First-principles data

formula & system & functional & remark & result \\
\hline
a-SiO2 with an OH site density of 4.1 sites/nm² & reaction [C2F3O2]* + Hf(NMe2)4 → NMe2* + [C2F3O2]Hf(NMe2)3 (Hf(NMe2)4 = tetrakis(dimethylamido)hafnium) at a full inhibitor layer of CF3COOH (bound by CF3COOH + OH* → C2O2F3* + H2O; 3.4 per nm²), less one molecule per cell,, 1.45 nm² periodic slab, gas held at 10 Pa & transition-state theory on optB88-vdW//r²SCAN+rVV10 & not checked against measurements; a higher saddle may lie on the way; an unconfirmed saddle; one patch of a glass that a learned potential made; the slab has a lower form; with estimated vibrations & Arrhenius activation energy for reaction from the adsorbed state (250 °C) 0.23 eV; decadic logarithm of the rate coefficient in s⁻¹ for reaction out of the adsorbed state at 250 °C 7.6; log10 of the rate constant of the reverse reaction in s⁻¹ at 250 °C 6.2; log10 of the probability of reaction per gas-surface collision at 250 °C -2.9 \\
β-Si3N4(0001) with mixed OH/NH termination (6.0 and 6.0 groups per nm², respectively) & reaction Ru(tmm)(CO)3 → Ru(tmm)(CO)2* + CO (Ru(tmm)(CO)3 = tricarbonyl(trimethylenemethane)ruthenium) at a full inhibitor layer of (dimethylamino)trimethylsilane (bound by SiMe3(NMe2) + H* → SiC3H9* + C2H7N; 2.0 per nm²), less one molecule per cell,, 1.50 nm² periodic slab, gas held at 10 Pa & transition-state theory on ωB97M-V//r²SCAN+rVV10 & not checked against measurements; an unconfirmed saddle; the slab has a lower form; with estimated vibrations & Arrhenius activation energy for reaction from the adsorbed state (250 °C) 1.60 eV; decadic logarithm of the rate coefficient in s⁻¹ for reaction out of the adsorbed state at 250 °C -1.9; log10 of the rate constant of the reverse reaction in s⁻¹ at 250 °C 7.0; log10 of the probability of reaction per gas-surface collision at 250 °C -13.1 \\
bare Ru(0001) & reaction [C2H5O]* + MoCl5 → Cl* + [C2H5O]MoCl4 at a full inhibitor layer of ethanol (bound by EtOH → C2H5O* + ½ H2; 5.7 per nm²), 1.57 nm² cell, gas at 10 Pa & transition-state theory on r²SCAN+rVV10 & not checked against measurements; a lower path may exist; from a constrained structure, not a true saddle; the adsorbed precursor is ionized, so this holds only at about one per cell; the products lie above the transition state; the top may be a constrained point on the way into the layer; with estimated vibrations & Arrhenius activation energy for reaction from the adsorbed state (400 °C) 0.84 eV; log10 of the forward prefactor in s⁻¹ at 400 °C, with the adsorbed state as the initial state 12.2; decadic logarithm of the rate coefficient in s⁻¹ for reaction out of the adsorbed state at 400 °C 5.9 \\
amorphous Al2O3 with 7.2 OH per nm² & reaction PH2(tBu) → C4H10P* + H* (by P-H scission, with the H going to the surface's O; PH2(tBu) = (tert-butyl)phosphine), 1.11 nm² cell, gas at 10 Pa & transition-state theory on r²SCAN+rVV10 & this method missed its lab check on sticking probabilities; a lower path may exist; one patch of a glass that a learned potential made; the slab has a lower form & Arrhenius activation energy for reaction from the adsorbed state (250 °C) 1.67 eV; log10 of the forward prefactor in s⁻¹ at 250 °C, with the adsorbed state as the initial state 13.1; decadic logarithm of the rate coefficient in s⁻¹ for reaction out of the adsorbed state at 250 °C -2.9; log10 of the rate constant of the reverse reaction in s⁻¹ at 250 °C 9.0; log10(r_fwd / s⁻¹) per site at 250 °C, reverse reaction neglected -7.9 \\
amorphous HfO2 with 6.7 OH per nm² & reaction O-H* + HfCp(NMe2)3 → O-Hf(C5H5)(NMe2)2* + HNMe2 (HfCp(NMe2)3 = (cyclopentadienyl)tris(dimethylamido)hafnium) at a full inhibitor layer of trichloro(propyl)silane (bound by Si(nPr)Cl3 + H* → SiC3H7Cl2* + HCl; 2.5 per nm²), less one molecule per cell,, 1.19 nm² cell, gas at 10 Pa & transition-state theory on optB88-vdW//r²SCAN+rVV10 & not checked against measurements; a surface atom is drawn up, over an unknown barrier; from a constrained structure, not a true saddle; one patch of a glass that a learned potential made; the top may be a constrained point on the way into the layer; with estimated vibrations & Arrhenius activation energy for reaction from the adsorbed state (250 °C) 1.35 eV; decadic logarithm of the rate coefficient in s⁻¹ for reaction out of the adsorbed state at 250 °C -4.9; log10 of the rate constant of the reverse reaction in s⁻¹ at 250 °C 5.4; log10 of the probability of reaction per gas-surface collision at 250 °C -11.5 \\
bare TiN(100) & reaction RuCp2 → C10H9Ru* + H* (by C-H scission, with the H going to the surface's N; RuCp2 = bis(cyclopentadienyl)ruthenium) at a full inhibitor layer of acetylacetone (enol) (bound by Hacac → C5H7O2* + ½ H2; 3.4 per nm²), less one molecule per cell,, 1.78 nm² cell, gas at 10 Pa & transition-state theory on optB88-vdW//r²SCAN+rVV10 & not checked against measurements; with estimated vibrations & Arrhenius activation energy for reaction from the adsorbed state (250 °C) 2.33 eV; decadic logarithm of the rate coefficient in s⁻¹ for reaction out of the adsorbed state at 250 °C -9.7; log10 of the rate constant of the reverse reaction in s⁻¹ at 250 °C 8.5; log10(r_fwd / s⁻¹) per site at 250 °C, reverse reaction neglected -16.3 \\
clean W(110) surface & reaction TaCl5 → TaCl4* + Cl* at a full inhibitor layer of aniline (bound by aniline → C6H6N* + ½ H2; 2.0 per nm²), less one molecule per cell,, 1.48 nm² periodic slab, gas held at 10 Pa & transition-state theory on rev-vdW-DF2//r²SCAN+rVV10 & not checked against measurements; the inhibitors move aside, over an unknown barrier; with estimated vibrations & Arrhenius activation energy for reaction from the adsorbed state (400 °C) 0.10 eV; decadic logarithm of the rate coefficient in s⁻¹ for reaction out of the adsorbed state at 400 °C 12.5; log10 of the rate constant of the reverse reaction in s⁻¹ at 400 °C 12.6; log10(r_fwd / s⁻¹) per site at 400 °C, reverse reaction neglected 4.0 \\
clean Mo(110) surface & reaction Mo(CO)6 → Mo(CO)5* + CO* at a full inhibitor layer of acetylacetone (enol) (bound by Hacac → C5H7O2* + ½ H2; 3.3 per nm²), 1.54 nm² periodic slab, gas held at 10 Pa & transition-state theory on rev-vdW-DF2//r²SCAN+rVV10 & not checked against measurements; from a constrained structure, not a true saddle; with estimated vibrations & Arrhenius activation energy for reaction from the adsorbed state (250 °C) 1.26 eV; decadic logarithm of the rate coefficient in s⁻¹ for reaction out of the adsorbed state at 250 °C -3.2; log10 of the rate constant of the reverse reaction in s⁻¹ at 250 °C 8.6; log10(r_fwd / s⁻¹) per site at 250 °C, reverse reaction neglected -12.9 \\